Simulation summary

Cu (Fm-3m), Co-O pair (Co on Cu's site and interstitial O), 108-site supercell, 4.04 Å apart, sharing 1 host neighbour, O beside 6 Cu | r2SCAN (remark: not checked against measurements; a lower filling of the d orbitals may be missing) | binding energy (positive if they attract): 0.012 eV
NiSi (Pnma), As-As pair (As on Si's site), MnP type structure, 96-site supercell, 3.77 Å apart, on lattice sites 3.80 Å apart, sharing 2 host neighbours | RPBE on rescaled r2SCAN geometries (remark: not checked against measurements) | binding energy (positive if they attract): 0.005 eV
Mo (Im3̄m), Ru_Mo + O_i defect complex, supercell, N_sites = 108 | PBEsol on rescaled r2SCAN geometries (remark: not checked against measurements; the interaction reaches far, so further shells and periodic images may matter) | binding energy (of the most stable configuration found, positive if they attract): 0.237 eV
one C atom on free-standing h-BN monolayer with a V4 pore (one N plus three neighbours removed) whose 6 rim atoms each bond one H | HSE06-D3(BJ) on r2SCAN+rVV10 geometries (remark: barely checked against measurements; a lower state that displaces an atom of the sheet isn't counted) | binding energy (at its deepest site, against the free atom, positive if bound): 3.06 eV | energy relative to an adatom on the pristine sheet (at its deepest site): -2.06 eV